rutile GeO2 (P42/mnm) with Mo/(Mo+Ge) = 6.25% (2.2×10²¹ cm⁻³), periodic dopants in charge state q = 0, undoped lattice parameters from r2SCAN, w/o SOC / TASK on r2SCAN geometries (remark: not checked against measurements; one dopant per cell can't show mixed charge states) / number of free charge carriers in the host bands per impurity atom 0.00
heavily carbon-doped GaAlAs2 (P-4m2) with 12.5% aluminum-site substitution (1.4×10²¹ cm⁻³), non-SOC calculation, ordered alloy host at its undoped r2SCAN lattice constants, periodic neutral impurity array / r2SCAN (remark: not checked against measurements; one dopant per cell can't show mixed charge states) / number of free charge carriers in the host bands per impurity atom 0.00